Simulation summary

Q: What does PET-OMAD-S (machine-learned potential) give for Ta₂WMo₂ in Fmmm?
A: The bulk modulus K is 229 GPa.

Task: estimate the PBEsol+D3(BJ) result for B12AsP in R3m.
Answer: bulk modulus K 204 GPa

Q: What does DFT-PBEsol give for Y₄AsPSe₃ in P-6m2?
A: The bulk modulus K is 60 GPa.

Q: What does PET-MAD-S 1.6 (machine-learned potential) give for Sc₂AlN₃ in C2/m?
A: The bulk modulus K is 208 GPa.

Task: estimate the PET-MAD-S 1.6 (machine-learned potential) result for NbW₂Si₆ in C2/m.
Answer: bulk modulus K 182 GPa

Task: estimate the DFT-PBEsol result for ScInAlBP₄ in Cm.
Answer: bulk modulus K 78 GPa

Task: estimate the PET-OMAD-S+D3(BJ) (machine-learned potential) result for Li₉BiSb₂ in Immm.
Answer: bulk modulus K 37 GPa

Task: estimate the GFN1-xTB (tight binding) result for Sn₃Si₄ in R3m.
Answer: bulk modulus K 55 GPa

Task: estimate the PET-OMat-S (machine-learned potential) result for HfTaSi in Amm2.
Answer: bulk modulus K 155 GPa

Task: estimate the PET-MAD-S 1.6 (machine-learned potential) result for Hf2ZrSnS8 in C2/m.
Answer: bulk modulus K 45 GPa

Q: What does DFT-PBEsol give for TiSnS₄ in Imma?
A: The bulk modulus K is 42 GPa.

Q: What does GFN1-xTB (tight binding) give for WMoSe2S2 in P3m1?
A: The bulk modulus K is 56 GPa.